Simulation summary

Compound, Space group, System, Method, Enthalpy of formation [eV per atom], observed
KBi, "P2₁/c, #14", -, r2SCAN meta-GGA, -0.5, -
K₂COS₂·2H₂O, "P1, #1", -, r2SCAN meta-GGA, -1.1, -
K2TlRhF6, Pc, -, GGA-PBEsol, -2.1, -
hexagonal barium metatitanate, "P6₃/mmc, #194", -, r2SCAN meta-GGA, -3.4, BaTiO3 (P4mm): formation enthalpy -1647 kJ/mol (298 K)
AgAlSi2S6, I-42d, -, GGA-PBE, -0.7, -
Fe4Pd, R-3m, -, r2SCAN meta-GGA, 0.0, -
TaMoSe, "P4/nmm, #129", -, rev-vdW-DF2, -0.3, -
CaGaSiH, "P3̄m1, #164", -, r2SCAN meta-GGA, -0.5, -
NiZr₂N₂, "I4/mmm, #139", -, r2SCAN meta-GGA, -0.9, -
Rb₂BeF₄ (rubidium fluoroberyllate), "Pnma, #62", -, r2SCAN+rVV10, -3.4, -
TeO₂ (tellurium(IV) oxide), "P2₁, #4", -, HSE06 hybrid DFT, -0.9, TeO2 (P41212): formation enthalpy -323.6 kJ/mol (298 K)
Cs₃TlSn₄, "Ama2, #40", -, GGA-PBE, -0.3, -
AsI₃ (arsenous iodide), "P2₁/c, #14", -, r2SCAN+D4, -0.2, "AsI3 (D0_5, trigonal, R-3): formation enthalpy -58.2 kJ/mol (298 K)"
PaBO₄, "I4₁/a, #88", -, r2SCAN+rVV10, -3.2, -
Lu₂Sn₃Ge, "Pmma, #51", -, r2SCAN meta-GGA, -0.5, -
Pb₂GaO₃Cl, "R32, #155", -, HSE06+D3, -1.2, -
CuNi(TeO₃)₂, "P2₁/m, #11", -, HSE06 hybrid DFT, -1.0, -
SrNiPd₄Ge₃, "Cmcm, #63", -, r2SCAN meta-GGA, -0.6, -
Mg5Ag, P-62m, no spin, r2SCAN meta-GGA, 0.0, -
K₃P (tripotassium phosphide), "P6₃/mmc, #194", -, HSEsol, -0.3, -
BaRhO₃ (barium rhodate), "Imma, #74", treated as non-magnetic, r2SCAN meta-GGA, -1.8, -
LuAl₃C₃, "P6₃/mmc, #194", -, r2SCAN meta-GGA, -0.5, -
Sr₂NbMoO₆, "I4/m, #87", -, HSE06 hybrid DFT, -2.7, -
NiCuAl₂, "Fm3̄m, #225", -, r2SCAN meta-GGA, -0.5, -